{"formula": "unsupported (101) nanosheet comprising 5 cationic layers of t-HfO2 (P42/nmc)", "case": "indexed on a 3.6 × 3.6 × 5.2 Å cell, with 2 H2O taken up on each face per 45 Å² cell", "xc": "PBEsol on r2SCAN+rVV10 geometries", "remark": "the same calculation in r2SCAN+rVV10 missed its lab check; it may have no barrier to the lower form; only metastable", "surface energy (mean of both faces, relative to the crystal and free H2O at 0 K) [J/m2]": 0.19, "energy change from the bare film (per H2O taken up, negative if favorable) [eV]": -1.470}
{"formula": "substrate-free ZrO2 film 4 cation layers thick, cut parallel to the (001) plane of the monoclinic P21/c crystal", "case": "with 2 × (O replaced by 2 F) on each face per 27 Å² cell", "xc": "r2SCAN on r2SCAN+rVV10 geometries", "remark": "not checked against measurements", "surface energy (mean of both faces, relative to the crystal and free HF and H2O at 0 K) [J/m2]": -1.10, "energy relative to the bulk monoclinic (P21/c) phase and free HF and H2O at 0 K [meV per cation]": -460.7, "energy change from the bare film (per O replaced by 2 F, taking up HF and giving off H2O, negative if favorable) [eV]": -2.222, "magnitude of the difference between its faces' vacuum levels [eV]": 0.01}
{"formula": "freestanding (001)-oriented Hf0.5Zr0.5O2 thin film 12 cation layers thick, cut from the ferroelectric orthorhombic Pca2_1 phase", "case": "polar axis c, Hf and Zr in alternate planes, 1×2 cell, with 1 × (O²⁻ added on the positive face and O²⁻ taken off on the negative face) per 53 Å² cell", "xc": "one-shot HSE06 on r2SCAN+rVV10 orbitals and geometries", "remark": "not checked against measurements", "surface energy (mean of both faces) [J/m2]": 1.80, "energy relative to the bulk monoclinic (P21/c) phase [meV per cation]": 314.0, "energy of the crystal that it was cut from relative to the bulk monoclinic (P21/c) phase [meV per cation]": 66.7}